{"compound": "GaRuTiLi", "space_group": "#216", "method": "r²SCAN", "ΔE_f [eV atom⁻¹]": -0.42}
{"compound": "SnMn₂", "space_group": "#194", "method": "r²SCAN", "ΔE_f [eV atom⁻¹]": -0.01}
{"compound": "Ti3VAlSiC2", "space_group": "P3m1", "method": "r²SCAN", "ΔE_f [eV atom⁻¹]": -0.77}
{"compound": "Mg₂SrGe₂", "space_group": "#139", "method": "r²SCAN", "ΔE_f [eV atom⁻¹]": -0.53}